DFT results

ωB97M-V//ωB97X-D3(BJ) predicts that the gas-phase dissociative electron attachment e⁻ + BiF2 → BiF⁻ + F (remark: not checked against measurements) has a thermochemical threshold E_th(0 K) of 2.34 eV.
B2GP-PLYP-D3(BJ)//ωB97X-D3(BJ) predicts that the CO⁺ + CoI + 2e⁻ fragmentation channel of gas-phase CoI(CO) under electron impact (remark: not checked against measurements) has a thermochemical threshold E_th(0 K) of 15.93 eV.
CCSD(T)//ωB97X-D3(BJ) gives the gas-phase dissociative ionization e⁻ + iPrOH → CH3CH(CH2)OH + H⁺ + 2 e⁻ (parent molecule: isopropanol) a thermochemical threshold E_th(0 K) of 17.94 eV.
B2GP-PLYP-D3(BJ)//ωB97X-D3(BJ) predicts that the gas-phase dissociative electron attachment e⁻ + ZrCl2(NEt2) → ZrCl(NEt2)⁻ + Cl (remark: not checked against measurements) has a thermochemical threshold E_th(0 K) of 4.68 eV.
B2GP-PLYP-D3(BJ)//ωB97X-D3(BJ) gives the gas-phase dissociative ionization e⁻ + Cu(acac)(NCMe) → Cu(NCMe) + acac⁺ (rearranged) + 2 e⁻ (NCMe: acetonitrile, acac: acetylacetonato) (remark: not checked against measurements) a thermochemical threshold E_th(0 K) of 12.68 eV.
ωB97M-V//ωB97X-D3(BJ) gives the reaction RuF3(OH)(g) + e⁻ → RuF3⁺(g) + OH(g) + 2e⁻ (remark: not checked against measurements; a ground state's spin is unsure) a thermochemical threshold E_th(0 K) of 13.24 eV.
B2GP-PLYP-D3(BJ)//ωB97X-D3(BJ) gives the gas-phase dissociative electron attachment e⁻ + Rh(hfac)(C2H4)2 → Rh(hfac)(C2H4)⁻ + C2H4 (hfac: hexafluoroacetylacetonato) (remark: not checked against measurements) a thermochemical threshold E_th(0 K) of 0.02 eV.
PBE0-D3(BJ)//ωB97X-D3(BJ) gives the dissociative attachment process e + SiH2F2 → H⁻ + SiHF2 in the gas phase (remark: not checked against measurements) a thermochemical threshold E_th(0 K) of 3.28 eV.
ωB97M-V//ωB97X-D3(BJ) predicts that Cl⁺ fragment ion production via e⁻ + GeCl3(NSi2H6) → GeCl2(NSi2H6) + Cl⁺ + 2e⁻ in the gas phase (remark: not checked against measurements) has a thermochemical threshold E_th(0 K) of 16.88 eV.
r²SCAN-D4//ωB97X-D3(BJ) gives the gas-phase dissociative ionization e⁻ + PH2(OiPr) → PH(OiPr) + H⁺ + 2 e⁻ (remark: not checked against measurements) a thermochemical threshold E_th(0 K) of 16.72 eV.
ωB97M-V//ωB97X-D3(BJ) predicts that the gas-phase ion-pair formation e⁻ + SiI(NMe2)2 → Si(NMe2)2⁺ + I⁻ + e⁻ (remark: not checked against measurements) has a thermochemical threshold E_th(0 K) of 5.95 eV.
r²SCAN-D4//ωB97X-D3(BJ) gives the reaction PCl4(g) + e⁻ → PCl3⁺(g) + Cl(g) + 2e⁻ (remark: not checked against measurements) a thermochemical threshold E_th(0 K) of 10.74 eV.
PBE0-D3(BJ)//ωB97X-D3(BJ) gives the gas-phase ion-pair formation e⁻ + Ir(CO)4 → Ir(CO)3⁻ + CO⁺ + e⁻ (remark: not checked against measurements) a thermochemical threshold E_th(0 K) of 12.96 eV.
PBE0-D3(BJ)//ωB97X-D3(BJ) gives the gas-phase dissociative electron attachment e⁻ + Si(iPr)F3 → SiF3 + iPr⁻ (remark: not checked against measurements) a thermochemical threshold E_th(0 K) of 4.22 eV.
B2GP-PLYP-D3(BJ)//ωB97X-D3(BJ) predicts that the gas-phase dissociative ionization e⁻ + SnF3(NH2) → SnF3⁺ + NH2 + 2 e⁻ (remark: not checked against measurements) has a thermochemical threshold E_th(0 K) of 13.25 eV.
ωB97M-V//ωB97X-D3(BJ) gives Cl⁺ fragment ion production via e⁻ + WHCl → WH + Cl⁺ + 2e⁻ in the gas phase (remark: not checked against measurements) a thermochemical threshold E_th(0 K) of 17.43 eV.
B2GP-PLYP-D3(BJ)//ωB97X-D3(BJ) predicts that the gas-phase dissociative ionization e⁻ + MoS → Mo⁺ + S + 2 e⁻ (remark: not checked against measurements) has a thermochemical threshold E_th(0 K) of 10.74 eV.
B2GP-PLYP-D3(BJ)//ωB97X-D3(BJ) predicts that the gas-phase dissociative ionization e⁻ + tBuF → tBu⁺ + F + 2 e⁻ (parent molecule: tert-butyl fluoride) (remark: this method's mean absolute error is over its lab check's limit) has a thermochemical threshold E_th(0 K) of 11.58 eV.
ωB97M-V//ωB97X-D3(BJ) predicts that the gas-phase ion-pair formation e⁻ + SiMe2I2 → SiMeI2⁺ + CH3⁻ + e⁻ (remark: not checked against measurements) has a thermochemical threshold E_th(0 K) of 10.70 eV.
B2GP-PLYP-D3(BJ)//ωB97X-D3(BJ) gives the gas-phase dissociative ionization e⁻ + iPrOH → OiPr + H⁺ + 2 e⁻ (parent molecule: isopropanol) (remark: this method's mean absolute error is over its lab check's limit) a thermochemical threshold E_th(0 K) of 17.98 eV.
B2GP-PLYP-D3(BJ)//ωB97X-D3(BJ) gives the formation of the CO⁺/Co(CO)⁻ ion pair in electron collisions with free Co(CO)2 molecules (remark: not checked against measurements; the double hybrid and the other functionals disagree; spin-contaminated) a thermochemical threshold E_th(0 K) of 16.05 eV.
r²SCAN-D4//ωB97X-D3(BJ) predicts that the reaction SnF2Cl(g) + e⁻ → SnFCl⁺(g) + F(g) + 2e⁻ (remark: not checked against measurements) has a thermochemical threshold E_th(0 K) of 13.23 eV.
ωB97M-V//ωB97X-D3(BJ) gives the reaction ZnCl2(NH3)(g) + e⁻ → ZnCl2⁺(g) + NH3(g) + 2e⁻ (remark: not checked against measurements) a thermochemical threshold E_th(0 K) of 12.58 eV.
r²SCAN-D4//ωB97X-D3(BJ) predicts that the gas-phase dissociative ionization e⁻ + Ru(allyl)Br(CO)2 → Ru(allyl)Br(CO) + CO⁺ + 2 e⁻ (remark: not checked against measurements) has a thermochemical threshold E_th(0 K) of 15.25 eV.
PBE0-D3(BJ)//ωB97X-D3(BJ) predicts that the CO⁺ + Pt(C2H4)(CO)2 + 2e⁻ fragmentation channel of gas-phase Pt(C2H4)(CO)3 under electron impact (remark: not checked against measurements) has a thermochemical threshold E_th(0 K) of 14.26 eV.
CCSD(T)//ωB97X-D3(BJ) gives the gas-phase dissociative electron attachment e⁻ + tBuNH2 → tBu⁻ + NH2 (parent molecule: tert-butylamine) (remark: not checked against measurements) a thermochemical threshold E_th(0 K) of 3.64 eV.
ωB97M-V//ωB97X-D3(BJ) predicts that the gas-phase dissociative ionization e⁻ + Ge(O)Me → GeMe⁺ + O + 2 e⁻ (remark: not checked against measurements) has a thermochemical threshold E_th(0 K) of 11.43 eV.
CCSD(T)//ωB97X-D3(BJ) gives ScCl2⁻ formation through loss of neutral SiH3 in DEA to gaseous Sc(SiH3)Cl2 (remark: not checked against measurements; spin-contaminated) a thermochemical threshold E_th(0 K) of 0.92 eV.
B2GP-PLYP-D3(BJ)//ωB97X-D3(BJ) predicts that the PO⁻ + O dissociation channel of electron attachment to an isolated PO2 molecule (remark: not checked against measurements) has a thermochemical threshold E_th(0 K) of 4.05 eV.
ωB97M-V//ωB97X-D3(BJ) gives the formation of the IrF5⁺/F⁻ ion pair in electron collisions with free IrF6 molecules (remark: not checked against measurements) a thermochemical threshold E_th(0 K) of 11.79 eV.
ωB97M-V//ωB97X-D3(BJ) predicts that the Ru(O)H2⁻ + O dissociation channel of electron attachment to an isolated RuO2H2 molecule (remark: not checked against measurements; unsure, as CCSD(T) disagrees) has a thermochemical threshold E_th(0 K) of 3.32 eV.
PBE0-D3(BJ)//ωB97X-D3(BJ) predicts that the formation of the TaBr2⁺/Cl⁻ ion pair in electron collisions with free TaClBr2 molecules (remark: not checked against measurements; a ground state's spin is unsure) has a thermochemical threshold E_th(0 K) of 8.79 eV.